Computed values

Within MS-PBEl, ordered Sr₀.₅Ca₀.₅Ga (Amm2) is found to have an electronic density of states near the Fermi level (within about 0.2 eV) of 0.490 states/eV per atom and a mean magnitude of the group velocity on the Fermi surface of 5.182 10⁵ m/s.
Within AM05, the (010) surface of La6ZnIn5 (Cmmm) (16.4 Å film) (remark: doubtful: the cells may differ in a second way, such as a distortion that only some of them made, so their differences needn't come from the stated change) is found to have an electronic density of states near the Fermi level (within about 0.2 eV) of 0.705 states/eV per atom.
The (110) face of BiAu (Fm3̄m) (slab thickness = 14.4 Å) was studied in HISS+SOC, where its electronic density of states near the Fermi level (within about 0.2 eV) equals 0.404 states/eV per atom.
ZnCuNiRh (F4̄3m) was studied in v2-sregTM, where its electronic density of states near the Fermi level (within about 0.2 eV) equals 1.232 states/eV per atom and its mean magnitude of the group velocity on the Fermi surface equals 2.321 10⁵ m/s.
The (110) face of IrVNbTi (F4̄3m) (slab thickness = 13.1 Å) was studied in GGA-PBEsol, where its electronic density of states near the Fermi level (within about 0.2 eV) equals 0.858 states/eV per atom.
The (101) face of Fe₂RuZr₃ (P4/mmm) (slab thickness = 9.0 Å) was studied in GGA-PBEsol, where its electronic density of states near the Fermi level (within about 0.2 eV) equals 0.854 states/eV per atom and its max. atomic spin moment ms equals 0.736 Bohr magnetons.
The (101̄0) face of Al₃NiCa₃Si₂ (P6̄2m) (slab thickness = 5.9 Å) was studied in HSE06, where its electronic density of states near the Fermi level (within about 0.2 eV) equals 0.736 states/eV per atom.
Zn₄AgPd₅ (P4/mmm) was studied in HSEsol, where its electronic density of states near the Fermi level (within about 0.2 eV) equals 0.210 states/eV per atom.
The (11-20) surface of Co4Pt2Cu (R-3m) (6.5 Å film) was studied in r²SCAN, where its electronic density of states near the Fermi level (within about 0.2 eV) equals 0.730 states/eV per atom, its spin polarization near EF equals -61.37 % and its max. atomic spin moment ms equals 2.089 Bohr magnetons.
Within HISS, ZrScMg (P4/nmm) is found to have an electronic density of states near the Fermi level (within about 0.2 eV) of 0.656 states/eV per atom.
Within HSE06, the (100) face of Ga₃RhCa (I4mm) (slab thickness = 6.3 Å) is found to have an electronic density of states near the Fermi level (within about 0.2 eV) of 0.531 states/eV per atom.
Al₂Pd₅Y (I4/mmm) was studied in BEEF-vdW, where its electronic density of states near the Fermi level (within about 0.2 eV) equals 0.281 states/eV per atom.
Within optB88-vdW, the (010) face of Zr₆Hf₃N (Cmc2₁) (slab thickness = 8.4 Å) is found to have an electronic density of states near the Fermi level (within about 0.2 eV) of 1.163 states/eV per atom.
Within HSE06, a film, in (110) orientation, of Pd₅Sc₄Ca (approximately 9 Å thick, indexed in the unit cell of the ordered structure) is found to have an electronic density of states near the Fermi level (within about 0.2 eV) of 0.481 states/eV per atom.
Within GAM, a (010) film of ScZrZn3 (about 13 Å thick (on the ordered crystal's own axes), with Lu for the outermost Sc) is found to have an electronic density of states near the Fermi level (within about 0.2 eV) of 0.732 states/eV per atom.
Within optB88-vdW, the (101̄1) face of Zn₂Ir₃ (R3̄m) (slab thickness = 9.4 Å) is found to have an electronic density of states near the Fermi level (within about 0.2 eV) of 0.892 states/eV per atom.